{"formula": "aqueous [YCl(H2O)7]²⁺", "case": "dodecahedral, singlet", "xc": "ωB97M-V/SMD//B3LYP-D4 with no outer waters", "WBO(Y–Cl)": 0.62, "minimum yttrium–water Wiberg bond index": 0.29, "Y–H₂O Wiberg bond order (highest value)": 0.33}